r²SCAN+rVV10 gives orthorhombic Cd2SSe2Zn (Cmc21) a lattice thermal conductivity along the most conductive direction at 300 K (BTE, r2SCAN) of 5.18 W/m-K.
r2SCAN predicts that Ca2MgAl2Si3O12 (P-1) has a lattice contribution to the thermal conductivity along a at 300 K (Boltzmann transport, r2SCAN functional) of 5.98 W/m-K, a BTE-calculated b-direction phonon thermal conductivity κph at 300 K in r2SCAN of 6.98 W/m-K, a c-axis lattice thermal conductivity at 300 K from the Boltzmann transport equation with r2SCAN of 6.68 W/m-K, a Λ at κ_cum/κL = 0.5 (r2SCAN phonon BTE, 300 K) of 37.5 nm, a Tr(κL)/3 of the isotopically pure material at 300 K (BTE, r2SCAN functional) of 6.67 W/m-K and a four-phonon contribution to the total scattering rate of heat-carrying phonons at 300 K (BTE, r2SCAN) of 5.1 %.
HSE06 predicts that orthorhombic AsLi2NaO4 (Pmn21) has a volume per atom of 11.5 Å³ per atom.
r2SCAN predicts that hexagonal InSSc2 (P63/mmc) has a current spin polarisation (positive for majority spin) of 0.00 %, a minimum directional plasma frequency of 2.27 eV, a highest Drude plasma frequency along any direction of 3.75 eV, a ρλ product of 19.6 10⁻¹⁶ Ω m², a ρλ along the best axis of 16.0 10⁻¹⁶ Ω m² and a ρλ figure of merit along the least favorable axis of 35.5 10⁻¹⁶ Ω m².